Computed values

sulvanite-type Cu₃NbTe₄; HSE; calculated VBM–CBM gap: 1.65 eV